crystal, symmetry, case, theory, remark, result
Zr3RhCo2Ga3, P-62m, "(10-10) surface, 6.0 Å film", HSE, -, electron work function 3.6 eV
MgSc2Au4In, R-3m, "(11-20) surface, 11.7 Å film", AM05, doubtful: it includes the strain energy of another functional's geometry, surface energy σ 1.3 J/m2
As₅Te₇I, P1, "neutral arsenic vacancy (site 4 of 5), 26-atom cell, μi = μi(pure element)", HSE06+D3(BJ), doubtful: it includes the strain energy of another functional's geometry, ΔEf 2.5 eV
LaIr2SnSb, Cmme, "Ge substituting for Sn, 1 in 6", r2SCAN+SOC, doubtful: it includes the strain energy of another functional's geometry, substitution energy -0.2 eV